r2SCAN gives Ti-site Ta (TaTi) in hexagonal titanium aluminum nitride Ti2AlN (space group #194) a Bader charge of Ta of 0.67 e, a magnetic moment of Ta of 0 μB, a relaxation volume of 1.3 Å³ and a shortest Ta-N distance of 2.13 Å.
r2SCAN gives an extra Ta atom in fluorosilicate glass (SiOF) with 7% F (charge +2, mean over cells' lowest sites) (remark: the glass is a bond-switching model) a Bader charge of Ta of 2.25 e and a net spin moment of 1 μB.
r2SCAN predicts that the Si–Ta complex (SiHf–TaHf) in monoclinic HfO2 (charge -1, atom: Ta with 7 O at 1.98 to 2.25 Å, part of the defect) has a Bader charge of Ta (ground state) of 2.88 e.